Computed values

formula	symmetry	system	method	remark	result	observed
BaZn$_3$O$_4$	#121	-	r²SCAN+rVV10	-	compression modulus 107 GPa	-
ilmenite-type ZnGeO3	R-3	-	r²SCAN+rVV10	-	formation energy from the elements -1.82 eV/atom	-
platinum diiodide	#229	no spin	r²SCAN+rVV10	-	density 6.86 g cm⁻³; cohesive energy of the solid 3.06 eV/atom	PtI2 (P21/c): density = 7.65 g/cm³; PtI2 (phase not stated): cohesive energy = 2.87 eV per atom (heats of formation)
Ni$_{13}$Pd$_3$B	#166	(0001)-oriented surface	r²SCAN	-	surface energy σ 1.96 J/m^2	-
ScB$_4$	#127	-	r²SCAN	-	formation energy from the elements -0.53 eV/atom	-
La3WO6Cl3	P63/m	-	r²SCAN	-	density 6.34 g cm⁻³; energy relative to competing phases -38 meV/atom; cohesive energy of the solid 6.35 eV/atom	-
Cr$_2$MoO$_6$	#60	-	r²SCAN+U	-	compression modulus 220 GPa	-
Cs$_4$Ta$_2$Ni$_3$Zn$_2$As$_7$	#6	-	r²SCAN+rVV10	-	net magnetization 0.00 μ_B/atom	-
orthorhombic calcium metagermanate perovskite	-	F in an interstitial position ($\mathrm{F_{i}}$)	the study of a defect (r²SCAN, against HSE06's band edges)	-	ΔH$_f$ of the defect at E$_F$ = E$_{VBM}$ + E$_g$/2 in its most favorable growth limit 3.89 eV; F_i formation energy (E$_F$ at midgap, elemental F reference) 0.46 eV	-
NaIn$_2$SbN$_4$	#31	(120)-oriented surface	r²SCAN+rVV10	-	surface energy σ 1.52 J/m^2	-
Sn$_9$O$_{14}$	#13	ion: O, by: vacancy, directions: 1	r²SCAN+rVV10 (on a learned potential's structures, which DFT didn't relax again where its forces were small, with any size correction from that potential's own relaxations)	here with no correction for the supercell's size	O vacancy migration barrier along the lowest-energy path 0.34 eV	-
Ba$_3$Ge$_2$H$_2$O$_6$	#166	-	HSE	-	computed E$_{gap}$ 5.63 eV	-